Computed values

rev-vdW-DF2 run on H/Si0.5Ge0.5(100)-(2×1) with two H per dimer (one on each atom), band of the antisymmetric C-H stretch of CH3 bonded to C (6 modes per cell) at the reacting site after the step Si-H* + Hf(NEtMe)4 → Si-Hf(NEtMe)3* + HNEtMe, 1.2 nm² cell (remark: one random arrangement of the alloy; the product may have lower forms) finished: mean bond length ⟨r⟩ of the stretching bonds = 1.102 Å
harmonic transition-state theory on r2SCAN+rVV10//rev-vdW-DF2 run on the reaction Si2H6* → SiH3SiH2* + H* on Ru(10-15) precovered with 5.9 Si per nm², 1.35 nm² cell (remark: the same calculation in rev-vdW-DF2 missed its lab check on clean surfaces' barriers) finished: log10 of the reactive sticking probability at 300 °C = 0.0
HSE06 run on Ga3AlP4 (#215), Cu at the Ga position (Cu_Ga), an ordered alloy (remark: less sure for a partly filled d or f shell; this method missed its lab check) finished: transition level ε(0/1-) measured from the VBM = 0.47 eV, transition level ε(0/1-) measured down from the CBM = 1.81 eV, transition level ε(1-/2-) measured from the VBM = 0.99 eV, transition level ε(1-/2-) measured down from the CBM = 1.29 eV
r2SCAN+rVV10 run on amorphous GeS2, reaction Ge-S + HCl → Ge-Cl + H-S of one molecule with one Ge-S bond, at one 2.14 Å bond picked for a low product, with the attacked Ge bonded to 3 S, and the leaving S to 2 Ge at an angle of 104° to the bond (remark: a learned potential made the glass; the molecule splits at another bond first; the attacked bond doesn't fully break) finished: ZPVE contribution to the reaction energy ΔEr (w.r.t. the gas-phase reactant and guest-free glass) = 0.07 eV
HSE06 on r2SCAN geometries run on amorphous In-Ga oxide (In:Ga = 2:1), In atom (bonded to 5 O; 3.08 Å from the defect) at an O vacancy holding one H (charge -1; as H on metal; the missing O was bonded to 2 In and 1 Ga; nearest metals Ga at 1.6 Å, In at 1.9 Å, In at 2.4 Å, In at 3.1 Å and Ga at 3.1 Å) (remark: such values missed their lab check, which had only other elements; a learned potential made the glass; metals trap two of the electrons, and in HSE06 such forms are almost never as stable as charge +1) finished: QCC C_Q for In-115 = -189 MHz
r2SCAN run on cubic yttrium oxide, vacancy–Si defect pair (V_O–Si_Y), charge -1, on the Y site with 6 O at 2.25 to 2.33 Å, atom: Si with 2 O at 1.73 Å and 2 Y at 2.96 to 2.99 Å, part of the defect finished: QTAIM atomic charge of Si in the ground state = 0.61 e
r2SCAN run on amorphous In-Zn oxide (In:Zn = 1:3), O atom (bonded to 4 Zn; 3.02 Å from the defect) at an O vacancy with one H 4.1 Å away (charge -1; as H on metal; the missing O was bonded to 1 In and 3 Zn; the metals nearest to the vacant site are In at 1.4 Å, Zn at 1.8 Å, Zn at 2.1 Å, Zn at 2.7 Å and Zn at 3.3 Å) (remark: such values missed their lab check; a learned potential made the glass; it may ionize in a larger cell; metals trap two of the electrons, and in HSE06 such forms are almost never as stable as charge +1) finished: ¹⁷O QCC (C_Q) = -2.37 MHz, asymmetry ηQ of the quadrupole coupling tensor = 0.25
r2SCAN+rVV10 run on monoclinic (P21/c) Hf0.5Zr0.5O2 with Mg on 6.25% of the cation sites and Nb on 12.5% of the cation sites, stress-free, one quasi-random Hf13Zr13Nb4Mg2O64 cell finished: ⟨ε^S⟩, static relative permittivity = 19.8, smallest principal static relative permittivity, strain-clamped = 16.2, median principal value of the static relative permittivity tensor, constant strain = 20.6, highest principal static k value at fixed strain = 22.6
DD-PBE0 on HSE06 geometries run on c-boron nitride, Mg at the B position (Mg_B), charge 0, spin 1/2, about C3v symmetry finished: spin population summed over all B atoms = -0.01 electrons, spin population summed over all Mg atoms = 0.03 electrons, spin population summed over all N atoms = 0.99 electrons
LDA run on antipolar orthorhombic (Pbca) ZrO2 with uncompensated vacancies on 3.12% of the O sites, clamped to the polar phase's (111) plane at -2% biaxial strain, in its own lowest orientation, Zr32O62 cell (remark: not checked against measurements) finished: calculated band gap (counting any defect levels) = 0.96 eV
CCSD(T)//ωB97X-D3(BJ) run on gaseous WO2H(OiPr), name: hydrido(isopropoxo)dioxotungsten (remark: not checked against measurements) finished: IP_vert = 11.06 eV, adiabatic IE = 10.55 eV, electron affinity at the fixed neutral geometry = 0.26 eV, EA (adiabatic) = 1.12 eV, vertical detachment energy of the anion = 2.00 eV
rev-vdW-DF2//r2SCAN+rVV10 run on α-cristobalite SiO2(101) with 4.9 Si-CH3 per nm², etch step (*O)3Si(CH3) + HF(g) + H2O(g) → (*O)3SiF + CH4(g) + H2O(g) (HF replacing CH3, with H2O as the proton's relay), 1.63 nm² cell (remark: r2SCAN+rVV10 missed its lab check on barriers) finished: forward barrier from the adsorbed state = 1.99 eV, relative TS energy (separated reactants = 0) = 1.12 eV, reverse barrier from the adsorbed products = 3.02 eV
RPBE//rev-vdW-DF2 run on reaction Rh(EtCp)(cod)* → Rh(EtCp)* + cod* on Rh(211) precovered with 7.9 NH per nm², 1.78 nm² cell, cod: 1,5-cyclooctadiene (remark: DFT didn't follow the whole path) finished: apparent activation barrier, referenced to the gas-phase reactant = 3.07 eV
optB86b-vdW on r2SCAN geometries run on PtAl2 (platinum dialuminide) (#225), vacancy-mediated migration of Cd, on Al's site, paired with a vacancy of Al, rich limits set by the pure elements or spontaneous vacancies, ignoring other compounds (remark: the same calculation in r2SCAN missed its lab check; diffusion in real samples may be far faster) finished: Pt-rich activation energy for diffusion via equilibrium vacancies = 1.77 eV, Al-rich activation energy for diffusion via equilibrium vacancies = 3.10 eV
DD-RSH-CAM run on MgZn3Se4 (#215), Ta at the Zn position (Ta_Zn), an ordered alloy finished: dNN(Ta–Se) at q = 0 = 2.51 Å, off-center distance of the Ta dopant, charge state 0 = 0.39 Å
harmonic transition-state theory on r2SCAN+rVV10//rev-vdW-DF2 run on surface reaction Al(N(CH3)2)2F(ads) → Al(N(CH3)2)2(ads) + F(ads) on RuAl(110) with mixed Al/Ru termination (remark: the same calculation in rev-vdW-DF2 missed its lab check on barriers; the slab's lower magnetic state isn't used) finished: 200 °C forward rate constant, log10(k/s⁻¹) = -1.3, 300 °C forward rate constant, log10(k/s⁻¹) = 1.5, 400 °C forward rate constant, log10(k/s⁻¹) = 3.5, log10 kb (s⁻¹ per site, unit coverages) at 300 °C = 11.1, log10 of the reactive sticking probability at 300 °C = 0.0